{"compound": "2H-tungsten diselenide", "system": "scandium incorporated on the tungsten sublattice", "method": "DD-RSH-CAM", "nearest-neighbour Sc–Se distance, charge state 0 [angstrom]": 2.59, "Sc displacement from the ideal lattice site, charge state 0 [angstrom]": 0.02, "nearest-neighbour Sc–Se distance, charge state -1 [angstrom]": 2.59, "Sc displacement from the ideal lattice site, charge state -1 [angstrom]": 0.01, "nearest-neighbour Sc–Se distance, charge state -2 [angstrom]": 2.60, "Sc displacement from the ideal lattice site, charge state -2 [angstrom]": 0.01}